NaTi2N3 (P-3m1) by DFT-r2SCAN -> net moment 0.0 μB per atom
LuCuAs2 (P4/nmm) by DFT-r2SCAN -> net moment 0.0 μB per atom